Simulation summary

With TASK on r2SCAN geometries, we obtain for 4H-SiC (P63mc) with As on 2.08% of the Si sites (1.0×10²¹ cm⁻³) (periodic array of neutral dopants, site beside 4 C (quasi-cubic), at the undoped r2SCAN lattice, site symmetry 3m, no spin-orbit coupling) (remark: the same calculation in HSE06 missed its lab check; another form is close in energy, and other methods may prefer it) a theoretical band gap change of the undoped host at the same electron concentration in a jellium background of -0.026 eV, a m*_opt (undoped host + jellium, same electron concentration) of 0.417 m₀ and a bare plasma energy of the jellium-doped host at the same electron density of 1.83 eV.
With LAK on r2SCAN geometries, we obtain for diamond-structure Ge (Fd-3m) in which As replaces 0.781% of the atoms (N_As = 3.4×10²⁰ cm⁻³) (periodically repeated neutral dopants, lattice constants fixed at the undoped r2SCAN values, no SOC, L-point conduction band edge) (remark: the same calculation in HSE06 missed its lab check) a theoretical band gap change of the undoped host at the same electron concentration in a jellium background of -0.004 eV.
Calculations on the F-43m InAs host with silicon incorporated at 3.7% of the arsenic lattice positions (6.6×10²⁰ cm⁻³) (non-SOC calculation, ordered array of charge-neutral dopants, undoped r2SCAN+rVV10 cell parameters) with r2SCAN (remark: the same calculation in HSE06 missed its lab check) yield a theoretical Δ(EC − EV) of the pristine host with the same density p of jellium-compensated holes of 0.012 eV, an optical gap widening in a charged cell of the undoped host with as many holes and a uniform negative background of 0.442 eV, a hole optical mass in the jellium-doped pure host at equal carrier density of 0.482 m₀ and an unscreened plasma energy of the undoped host at the same hole concentration with a jellium background of 1.37 eV.
Calculations on SiGe (F-43m) with B on 3.7% of the Ge sites (8.7×10²⁰ cm⁻³) (ordered alloy, periodic array of neutral dopants, at the undoped r2SCAN lattice, no spin-orbit coupling) with LAK on r2SCAN geometries (remark: the same calculation in HSE06 missed its lab check) yield a theoretical Δ(EC − EV) of the pristine host with the same density p of jellium-compensated holes of 0.018 eV, a hole optical mass in the jellium-doped pure host at equal carrier density of 0.343 m₀ and an unscreened plasma energy of the undoped host at the same hole concentration with a jellium background of 1.87 eV.
With HSE06 on r2SCAN geometries, we obtain for the F-43m SiGe host with phosphorus incorporated at 3.12% of the silicon lattice positions (7.3×10²⁰ cm⁻³) (neutral dopants arranged periodically in an ordered alloy, fixed undoped r2SCAN cell, without spin-orbit interaction) (remark: this method missed its lab check) a theoretical band gap change of the undoped host at the same electron concentration in a jellium background of -0.026 eV, a m*_opt (undoped host + jellium, same electron concentration) of 0.358 m₀ and a bare plasma energy of the jellium-doped host at the same electron density of 1.68 eV.
With LAK on r2SCAN geometries, we obtain for GaN (space group P63mc) doped with 2.7×10²¹ cm⁻³ Be (6.25% of the Ga sublattice) (neutral dopants in a periodic supercell, undoped r2SCAN lattice parameters, without SOC) (remark: the same calculation in HSE06 missed its lab check) a theoretical Δ(EC − EV) of the pristine host with the same density p of jellium-compensated holes of 0.060 eV, an optical gap widening in a charged cell of the undoped host with as many holes and a uniform negative background of 0.537 eV, a hole optical mass in the jellium-doped pure host at equal carrier density of 1.47 m₀ and an unscreened plasma energy of the undoped host at the same hole concentration with a jellium background of 1.61 eV.
Calculations on the F-43m SiGe host with thallium incorporated at 3.12% of the germanium lattice positions (7.3×10²⁰ cm⁻³) (neutral dopants arranged periodically in an ordered alloy, fixed undoped r2SCAN cell, without spin-orbit interaction) with HSE06 on r2SCAN geometries (remark: this method missed its lab check) yield a theoretical Δ(EC − EV) of the pristine host with the same density p of jellium-compensated holes of -0.006 eV, a hole optical mass in the jellium-doped pure host at equal carrier density of 0.321 m₀ and an unscreened plasma energy of the undoped host at the same hole concentration with a jellium background of 1.77 eV.
With LAK on r2SCAN geometries, we obtain for the F-43m phase of InAs with Si-for-As substitution at 6.25% of the As positions (doping level 1.1×10²¹ cm⁻³) (non-SOC calculation, ordered array of charge-neutral dopants, undoped r2SCAN+rVV10 cell parameters) (remark: the same calculation in HSE06 missed its lab check) a theoretical Δ(EC − EV) of the pristine host with the same density p of jellium-compensated holes of 0.009 eV, an optical gap widening in a charged cell of the undoped host with as many holes and a uniform negative background of 0.541 eV, a hole optical mass in the jellium-doped pure host at equal carrier density of 0.521 m₀ and an unscreened plasma energy of the undoped host at the same hole concentration with a jellium background of 1.72 eV.